Calculated properties

We ran r2SCAN on interstitial hydrogen near the interface between amorphous Al2O3 and bixbyite In2O3(001) (1.3 Å on the In2O3 (bixbyite) side of interface 2, bonded to 1 oxygen at charge +1 but to 1 indium at charge -1) (remark: one site in one model; one charge is only metastable; its depth differs with its charge; the same calculation in HSE06 missed its lab check) and found that its ε(+1/-1) − E_VBM of bixbyite In2O3 is 3.19 eV.